Computed values

interstitial H in amorphous In-Ga-Zn-O with an In:Ga:Zn atomic ratio of 2:1:2, averaged over samples / DD-PBE0 (remark: a learned potential made the glass; not checked against measurements; some of its traps are shallow in r2SCAN, and may ionise in a larger cell) / energy separation EC − ET for the +1/-1 transition between the lowest-energy sites of the two charge states -0.41 eV
O vacancy in amorphous In–Ga–Zn–O with a cation ratio In:Ga:Zn of 1:3:6, 154-atom supercell, sample 3 / r2SCAN meta-GGA (remark: a learned potential made the glass; not checked against measurements; the RPA puts such levels lower in energy) / energy separation EC − ET for the +2/0 transition between the lowest-energy sites of the two charge states -0.09 eV
interstitial O in amorphous InGaZnO4 (cooled at 3 K/ps), at a site where it rests at charge 0 as a peroxide ion, with O bonded to Ga at 2.06 Å, In at 2.37 Å, In at 2.44 Å, and O bonded to Ga at 1.86 Å, In at 2.44 Å / HSE06 hybrid DFT (remark: a learned potential made the glass; not checked against measurements, and a related check on crystals missed; a single hole may be bound too weakly; one site in one model; includes a lasting rearrangement of the glass) / E_CBM - E(0/1−) 0.42 eV / E(0/1−) - E_VBM 2.16 eV
O_i in a-In-Zn-O (In:Zn = 1:1), local structure when q = 0: peroxide unit, O–Zn/O–In = 1.96/2.13 Å for one O and 1.92/2.35 Å for the other / HSE06 hybrid DFT (remark: a learned potential made the glass; not checked against measurements, and a related check on crystals missed; the RPA puts such levels lower in energy; one site in one model) / E_CBM - E(0/2−) 0.70 eV